DFT results

GAM gives a (1 1 0) slab of HfTa₄C₅ (I4/mmm, no. 139) (8.9 Å film) a density of states within about 0.2 eV of the Fermi level of 0.265 states/eV per atom.

r2SCAN meta-GGA gives a (110) film of CaLaS₂ (about 12 Å thick ({100} on the underlying cubic axes), with Pb for the outermost Ca) a density of states within about 0.2 eV of the Fermi level of 0.578 states/eV per atom.

DFT (PBEsol) gives a (1 1 0) slab of CaYPt₂ (P4/mmm, no. 123) (12.2 Å film) (remark: doubtful) a density of states within about 0.2 eV of the Fermi level of 0.526 states/eV per atom.

HSE06 hybrid DFT gives a (101̄0) slab of W₆Ag (R3̄, no. 148) (3.4 Å film) a density of states within about 0.2 eV of the Fermi level of 0.707 states/eV per atom.

r2SCAN meta-GGA predicts that a (010) film of PtCoGe (about 9 Å thick (on the ordered crystal's own axes), with Ir for the outermost Co) has a density of states within about 0.2 eV of the Fermi level of 0.625 states/eV per atom.

HSE06 hybrid DFT predicts that SrRh2SiAs (I4mm) has a density of states within about 0.2 eV of the Fermi level of 0.382 states/eV per atom.

HSE06 hybrid DFT gives TiCoSn (P6₃/mmc, no. 194) a density of states within about 0.2 eV of the Fermi level of 0.601 states/eV per atom.

DFT (PBEsol) predicts that La2ScAg (P4mm) has a density of states within about 0.2 eV of the Fermi level of 1.414 states/eV per atom, a mean Fermi velocity of 2.593 10⁵ m/s, a shear modulus (Hill average) of 22.46 GPa, a Young's modulus (Hill average) of 55.99 GPa, an elastic constant C11 of 65.01 GPa and an elastic constant C12 of 23.42 GPa.

r2SCAN+SOC predicts that a (1 0 0) slab of SrCuIn₃ (I4mm, no. 107) (9.0 Å film) (remark: doubtful) has a density of states within about 0.2 eV of the Fermi level of 0.480 states/eV per atom.

BLYP gives Y₂CoZn (P4/mmm, no. 123) a density of states within about 0.2 eV of the Fermi level of 0.716 states/eV per atom, a mean Fermi velocity of 4.120 10⁵ m/s, a spin polarisation near the Fermi level of 0.18 % and a largest spin moment on one atom of 0.648 μB.

r2SCAN+rVV10 gives a (1 1 0) slab of Ir₃Ni (P4/mmm, no. 123) (5.7 Å film) a density of states within about 0.2 eV of the Fermi level of 1.261 states/eV per atom.

r2SCAN meta-GGA predicts that a (1 0 0) slab of Sc₂Ru₃Al (Cmmm, no. 65) (6.5 Å film) (remark: doubtful) has a density of states within about 0.2 eV of the Fermi level of 0.926 states/eV per atom.

r2SCAN meta-GGA gives Co₃Pt₄Ni₂ (C2/m, no. 12) (remark: doubtful) a density of states within about 0.2 eV of the Fermi level of 0.759 states/eV per atom.

r2SCAN meta-GGA gives the (001) surface of Hf2Sb (I4/mmm) (9.4 Å film) a density of states within about 0.2 eV of the Fermi level of 1.355 states/eV per atom.

DFT-LDA predicts that Co4Cu (R-3m) has a density of states within about 0.2 eV of the Fermi level of 0.985 states/eV per atom, a spin polarisation near the Fermi level of -62.89 % and a largest spin moment on one atom of 1.558 μB.

DFT (PBEsol) predicts that a (1 0 0) slab of Ni₅Sn (Cmmm, no. 65) (3.7 Å film) has a density of states within about 0.2 eV of the Fermi level of 1.531 states/eV per atom, a spin polarisation near the Fermi level of -56.22 % and a largest spin moment on one atom of 0.533 μB.

HSE06 hybrid DFT gives a (1 0 0) slab of HfTi₂N (Cmmm, no. 65) (9.1 Å film) a density of states within about 0.2 eV of the Fermi level of 0.378 states/eV per atom.

HISS gives a (0 1 0) slab of Ba₆O₅F (C2/m, no. 12) (17.4 Å film) a density of states within about 0.2 eV of the Fermi level of 0.257 states/eV per atom.

DFT (PBEsol) gives Sc₃NiZn₂ (Cmmm, no. 65) a density of states within about 0.2 eV of the Fermi level of 0.717 states/eV per atom.

HSE06 hybrid DFT gives a (101) film of Nb₅Ga₃ (about 11 Å thick) a density of states within about 0.2 eV of the Fermi level of 0.620 states/eV per atom.

r2SCAN+SOC gives Pt₈Sn (I4/mmm, no. 139) a density of states within about 0.2 eV of the Fermi level of 0.917 states/eV per atom.

DFT (PBEsol) gives LaCuIrGe₂ (I4̄m2, no. 119) a density of states within about 0.2 eV of the Fermi level of 0.648 states/eV per atom, a shear modulus (Hill average) of 41.72 GPa, a Young's modulus (Hill average) of 112.4 GPa, an elastic constant C11 of 183.5 GPa, an elastic constant C12 of 74.54 GPa and an elastic constant C13 of 103.1 GPa.

r2SCAN+rVV10 gives LaY₅Al₄ (P4/mmm, no. 123) a density of states within about 0.2 eV of the Fermi level of 0.579 states/eV per atom.

WC predicts that NbPt₆Ni₂ (C2/m, no. 12) has a density of states within about 0.2 eV of the Fermi level of 0.988 states/eV per atom.

HSE12s predicts that a (1 1 0) slab of SrAg₂Al₂ (P4/nmm, no. 129) (4.4 Å film) (remark: doubtful) has a density of states within about 0.2 eV of the Fermi level of 0.388 states/eV per atom.

TASK predicts that a (112̄0) slab of YInSn (P3m1, no. 156) (11.4 Å film) has a density of states within about 0.2 eV of the Fermi level of 0.494 states/eV per atom.

DFT (PBEsol) gives the (110) surface of Ta2MoPd (P4/mmm) (11.4 Å film) (remark: doubtful) a density of states within about 0.2 eV of the Fermi level of 0.743 states/eV per atom.

AM05 predicts that a (1 1 0) slab of BaZn₂ (Imma, no. 74) (4.2 Å film) has a density of states within about 0.2 eV of the Fermi level of 0.540 states/eV per atom.

TASK gives a (0 1 0) slab of BaGaSnSb₃ (P2₁/m, no. 11) (6.7 Å film) a density of states within about 0.2 eV of the Fermi level of 0.344 states/eV per atom.

HLE17 gives VIrAl₂ (Fm3̄m, no. 225) a density of states within about 0.2 eV of the Fermi level of 0.295 states/eV per atom, a mean Fermi velocity of 7.257 10⁵ m/s, a spin polarisation near the Fermi level of 2.85 % and a largest spin moment on one atom of 2.725 μB.

r2SCAN meta-GGA predicts that the (110) surface of NbWMo3 (I4mm) (8.9 Å film) has a density of states within about 0.2 eV of the Fermi level of 0.735 states/eV per atom.

r2SCAN+rVV10 predicts that a (1 0 0) slab of Ru₂AlP (Cmcm, no. 63) (7.7 Å film) (remark: doubtful) has a density of states within about 0.2 eV of the Fermi level of 0.395 states/eV per atom.